zinc blende CdTe, defect pair of In incorporated on the Cd sublattice and Ag incorporated on the Cd sublattice, charge 0, atom: In with 4 Te at 2.80 to 2.84 Å, part of the defect by HSE06 ΔSCF on r²SCAN geometries (remark: such values missed their lab check, which had only other elements) → In 3d XPS chemical shift vs. In on the Cd site (q = +1) -0.32 eV
polar o-phase (Pca21) Hf₀.₅Zr₀.₅O₂ (101) film with 8 layers of metal ions and vacuum on both sides, polar axis c, Hf and Zr in alternate planes, at +3% biaxial strain, with 1 × (OH⁻ added on the positive face and H⁺ added on the negative face) per 39 Å² cell by r²SCAN+rVV10 (remark: not checked against measurements; the bare film is only metastable; sensitive to the arrangement of H) → IP − IP_bare (each from the bulk valence band edge and averaged over both faces) 0.24 eV
germanium dangling bond back-bonded to three O atoms with an H atom added, near the interface of GeO₂ on germanium(001), 3.6 Å into the amorphous GeO2 from interface 2 by HISS (remark: one site in one model; a nearby site is lower; a lower state of another sort isn't counted; a lower structure may be missing; not checked against measurements) → Eb(H) at constant q = 0 (vs. free H atom, Eb > 0 means bound) 3.69 eV, E_bind (isolated H atom reference, EF = EV + Eg/2 of Ge, > 0 if bound) 3.69 eV
sphalerite (ZnS), zinc–sulfur divacancy, charge 0, atom: S with 3 Zn at 2.25 to 2.27 Å, 2.2 Å from the defect by DFT (r2SCAN) → ground-state Bader charge of S -0.89 e, defect-induced change in the Bader charge on sulfur 0.05 e
aqueous cleavage of the Si-O bond of Si(OH)2-O in the ring Si(OH)2O(SiH2O)3 (a cluster model of SiO2) by F⁻ with NH4⁺, 3 further explicit waters, etchant at 1 mol/L, its parts already together, associative path by ωB97M-V/SMD//B3LYP-D4 (remark: this method missed its lab check) → reactant complex (RC) electronic energy relative to infinitely separated reactants -60.0 kJ/mol, ΔE‡_el (separated reactants → TS1, Si-F bond formation) -38.9 kJ/mol, electronic energy of INT (adduct) relative to infinitely separated reactants -61.8 kJ/mol, ΔE_elec of the Si–O bond-breaking transition state TS2 vs. separated reactants -19.7 kJ/mol, ΔE_elec of the product complex vs. separated reactants -43.4 kJ/mol
F-covered bixbyite Y₂O₃(111) with 3.1 F atoms per nm², ligand transfer F* + Al(CH3)3 → CH3* + AlF(CH3)2, which hands CH3 to a top Y atom (originally bonded to 3 O and 3 F), 1.94 nm² cell by r²SCAN+rVV10 (remark: not checked against measurements) → ΔE (separated reactants → separated products) 0.88 eV, ΔE_rxn (separated reactants → adsorbed products, before desorption) -2.03 eV, desorption energy of the gaseous reaction product 2.91 eV
zircon-type ZrSiO₄, Al incorporated on the Si sublattice, charge 0, spin 1/2, about Cs symmetry, nucleus: Zr with 8 O at 2.10 to 2.36 Å, 2.36 Å from the atom with the most spin by PBEsol on HSE06 geometries (remark: a lower, rearranged state exists; the isotropic part is numerically unsure by about 3 MHz; the isotropic part lacks core polarization) → isotropic ⁹¹Zr HFCC 4.00 MHz
aqueous conversion of [Fe(C6H5O7)(OH)(H2O)2]²⁻ (octahedral, quintet, ligand bound by 1 alcohol OH and 2 carboxyl O, protonated at coordinated alcohol O) to [Fe(C6H5O7)(OH)(H2O)3]²⁻ (octahedral, quintet, ligand bound by 1 alcohol OH and 1 carboxyl O, protonated at coordinated alcohol O), balanced by liquid water; ligand, in any protonation state: citrate by ωB97M-V/SMD//B3LYP-D4 with no outer waters (remark: not checked against measurements) → ΔG⦵ at 25 °C 31.7 kJ/mol